## Mg on Ga's site with added H near the interface of Si3N4 on the polar faces of GaN, 5.9 Å into the GaN from interface 1, the Ga face, (0001), of GaN against Si3N4
r2SCAN results
remark: one site in one model; shallow levels aren't counted
sole stable charge state within the GaN band gap: 0.00 e